* ZrGe (110) [Pnma] on ZrAl₃ (001) [I4/mmm]: r²SCAN+rVV10 work of separation per unit area 2.19 J m-2, minimum atom–atom distance between film and substrate 2.51 Å, contact potential V_c -0.28 eV
* C2/c Nb2O5(001) on Cmc21 Ag2GeS3(100): r²SCAN+rVV10 with HSE06 band edges valence band discontinuity ΔE_v (positive if higher in Nb₂O₅) -2.67 eV, conduction band discontinuity ΔE_c (positive if higher in Nb₂O₅) -0.19 eV